r²SCAN predicts that K2NiF4-type distrontium ruthenate has an average DOS within approximately ±0.4 eV of the Fermi level of 0.463 states/eV per atom.

SG4 predicts that ordered Ti₃Te₀.₅Se₀.₅ [Pm-3, #200] has an average DOS within approximately ±0.4 eV of the Fermi level of 1.314 states/eV per atom, a largest normal-mode wavenumber at the simulation cell's Brillouin-zone center of 289.6 cm^-1 and a Ti₃Te–Ti₃Se mixing energy (Pm-3n endmembers as reference) of 16.28 meV atom⁻¹.

r2SCAN+rVV10 gives a Co-on-Pd substitution in PdTeI [P4₂/mmc, #131] (1 of 8 replaced) an average DOS within approximately ±0.4 eV of the Fermi level of 0.273 states/eV per atom.

GGA-PBEsol gives NiIn2 [Fm-3m] (remark: doubtful) an average DOS within approximately ±0.4 eV of the Fermi level of 0.408 states/eV per atom.

r2SCAN+SOC gives Mg3ZnIn [C2/m] an average DOS within approximately ±0.4 eV of the Fermi level of 0.360 states/eV per atom.

HSE03 predicts that a Sn-on-Hf substitution in Ca₃Hf₂TaN₆ [C2/m, #12] (1 of 6 replaced) has an average DOS within approximately ±0.4 eV of the Fermi level of 0.148 states/eV per atom.

r²SCAN predicts that Ti₃AsSe₃ [P6₃/m, #176] has an average DOS within approximately ±0.4 eV of the Fermi level of 0.667 states/eV per atom.

GGA-PBEsol predicts that a S-on-P substitution (3-fold site) in WNiP [P31m, #157] (1 of 9 replaced) has an average DOS within approximately ±0.4 eV of the Fermi level of 0.597 states/eV per atom.